Simulation summary

SevenNet-0 (machine-learned potential) gives CrZrCN (R3m) (-1.5% biaxial strain in the (0001) plane, other dimensions held) (remark: not the ground state) an E_strained − E_unstrained of 7.234 meV atom⁻¹ and an average of the two in-plane principal stresses (tension taken as positive) of -7.230 GPa.
PBEsol predicts that BaO₆SrTi₂ (Amm2, orthorhombic) (+3% biaxial strain in the (001) plane, other dimensions held) has an E_strained − E_unstrained of 24.24 meV atom⁻¹ and an average of the two in-plane principal stresses (tension taken as positive) of 10.05 GPa.
SevenNet-0 (machine-learned potential) gives HfO₉Sr₃Ti₂ (P4/mmm, tetragonal) (-1.2% uniaxial strain along [001]) an E_strained − E_unstrained of 1.634 meV atom⁻¹ and a uniaxial stress (+ tensile, − compressive) of -3.435 GPa.
PET-OMAD-S (machine-learned potential) predicts that LuO₉Ta₃ (P2₁/m, monoclinic) (-2.25% biaxial strain in the (100) plane, other dimensions held) has an E_strained − E_unstrained of 11.25 meV atom⁻¹ and an average of the two in-plane principal stresses (tension taken as positive) of -6.888 GPa.
PBEsol predicts that paraelectric LiNbO₃ (-1.5% biaxial strain in the (11-20) plane, other dimensions held) has an E_strained − E_unstrained of 6.362 meV atom⁻¹ and an average of the two in-plane principal stresses (tension taken as positive) of -5.987 GPa.
PET-OMat-S+D3(BJ) (machine-learned potential) predicts that Zn2SeTe (P3m1) (-2.4% uniaxial strain along [0001]) has an E_strained − E_unstrained of 4.374 meV atom⁻¹ and a uniaxial stress (+ tensile, − compressive) of -2.279 GPa.
rigid-ion Morse (force field) predicts that O₆Si₂Sn (C2, monoclinic) (+1% uniaxial strain along [001]) has an E_strained − E_unstrained of 0.235 meV atom⁻¹ and a uniaxial stress (+ tensile, − compressive) of 0.516 GPa.
PBEsol gives GaInO₃ (R32, rhombohedral) (+1.5% biaxial strain in the (10-10) plane) an E_strained − E_unstrained of 4.060 meV atom⁻¹ and an average of the two in-plane principal stresses (tension taken as positive) of 4.091 GPa.
MACE-MPA-0 (machine-learned potential) gives CdZnO2 (P3m1) (+0.5% biaxial strain in the (0001) plane) an E_strained − E_unstrained of 0.323 meV atom⁻¹ and an average of the two in-plane principal stresses (tension taken as positive) of 0.710 GPa.
PBE predicts that BiKO₆Zr₂ (Pmm2, orthorhombic) (+1.2% uniaxial strain along [010]) has an E_strained − E_unstrained of 0.945 meV atom⁻¹ and a uniaxial stress (+ tensile, − compressive) of 1.822 GPa.
EAM (force field) gives FePdNi (Imm2) (-1% uniaxial strain along [010]) an E_strained − E_unstrained of 0.168 meV atom⁻¹ and a uniaxial stress (+ tensile, − compressive) of -0.413 GPa.
PBE predicts that GeNi₆Si (P4/mmm, tetragonal) (+1% uniaxial strain along [001]) has an E_strained − E_unstrained of 0.618 meV atom⁻¹ and a uniaxial stress (+ tensile, − compressive) of 1.870 GPa.